Computed values

crystal & space group & case & method & result \\
\hline
B4 zinc oxide & - & -2% equibiaxial strain in (10-10) & PET-OMAD-S (machine-learned potential) & energy difference ΔE with respect to the unstrained lattice 5.277 meV atom⁻¹; direction-averaged in-plane stress σ_ip (positive for tension) -3.521 GPa \\
lithium nitride (Li3N) & Pm-3m & +3% axial strain in the [001] direction & PET-MAD-S 1.6+D3(BJ) (machine-learned potential) & energy difference ΔE with respect to the unstrained lattice 4.450 meV atom⁻¹; tension-positive uniaxial stress 3.222 GPa \\
RuAl2 & Fddd & -3% biaxial strain in the (001) plane & r2SCAN meta-GGA & energy difference ΔE with respect to the unstrained lattice 33.34 meV atom⁻¹; direction-averaged in-plane stress σ_ip (positive for tension) -13.86 GPa \\
CsRbOsO2F4 & Cm & +3% biaxial strain in the (001) plane & SevenNet-l3i5 (machine-learned potential) & energy difference ΔE with respect to the unstrained lattice 3.623 meV atom⁻¹; direction-averaged in-plane stress σ_ip (positive for tension) 0.988 GPa \\
In5GaP4Sb2 & C222 & +0.5% axial strain in the [010] direction & MACE-MPA-0 (machine-learned potential) & energy difference ΔE with respect to the unstrained lattice 0.082 meV atom⁻¹; tension-positive uniaxial stress 0.192 GPa \\
ordered Sr0.5Ca0.5BiO3 & R3 & (10-10) plane strained biaxially by -2.25%, remaining dimensions unchanged & rev-vdW-DF2 & energy difference ΔE with respect to the unstrained lattice 9.703 meV atom⁻¹; direction-averaged in-plane stress σ_ip (positive for tension) -4.581 GPa \\
Cs2RbTlCl4 & I4/mmm & uniaxial [001] strain of +2%, laterally clamped & PET-OMAD-S (machine-learned potential) & energy difference ΔE with respect to the unstrained lattice 1.594 meV atom⁻¹; tension-positive uniaxial stress 0.644 GPa \\
SrCaNI & P-3m1 & -1% equibiaxial strain in (0001) & r2SCAN meta-GGA & energy difference ΔE with respect to the unstrained lattice 1.953 meV atom⁻¹; direction-averaged in-plane stress σ_ip (positive for tension) -1.280 GPa \\